Computed values

crystal	case	method	remark	result
amorphous SiO2 with 4.1 OH/nm²	reaction O-H* + (O)2InMe* → (O)3In* + CH4 (later ligand exchange; following O-H* + InMe3 → O-InMe2* + CH4 and then O-H* + O-InMe2* → (O)2InMe* + CH4; the grafted In is bonded to two O of the surface), 1.45 nm² cell	rev-vdW-DF2//r2SCAN+rVV10	r2SCAN+rVV10 missed its lab check on barriers; may be largely strain; one patch of a glass that a learned potential made	activation barrier, largest rise from a minimum to a saddle 1.43 eV
Ge(100)-(2×1), with one I on each dimer atom	etch step (*Ge)2(*GeI)GeI + H2O(g) → (*Ge)2(*GeI)Ge(OH) + HI(g) (H2O replacing I), 1.28 nm² cell	HSE06-D3(BJ)//r2SCAN+rVV10	r2SCAN+rVV10 missed its lab check on barriers	barrier height ΔE‡ above the adsorbed pre-reaction complex 1.23 eV; energy of the transition state with respect to the infinitely separated reactants 0.93 eV; energy barrier for the back reaction from the adsorbed product complex 0.41 eV; overall reaction barrier, taken as the greatest climb from any state to a later one on the energy profile including desorption 1.24 eV
otherwise hydrogen-covered silicon (110) surface	reaction GeCl4(g) → GeCl3* + Cl* (dissociative adsorption) at two top atoms that face each other across a trough (bare Si and bare Si), 1.25 nm² cell	HSE06-D3(BJ)//r2SCAN+rVV10	r2SCAN+rVV10 missed its lab check on barriers	ΔE‡ (from the adsorbed state) 0.09 eV; ETS − E(separated reactants) -0.43 eV; backward reaction barrier 2.74 eV; overall activation energy, largest rise from any state to a later one 0.09 eV
β-Si3N4(0001) with 6.0 NH2 and 6.0 NH per nm²	reaction N-H* + N-Mg(C5H5)* → (N)2Mg* + CpH (later ligand exchange; following N-H* + MgCp2 → N-Mg(C5H5)* + CpH; the grafted Mg is bonded to one N and two NH2 of the surface), 1.50 nm² cell	rev-vdW-DF2//r2SCAN+rVV10	r2SCAN+rVV10 missed its lab check on barriers	activation energy 1.39 eV; back-reaction barrier from the surface-bound products 0.28 eV; overall barrier for reaction and desorption, taken as the largest uphill energy difference from any earlier to any later state 1.63 eV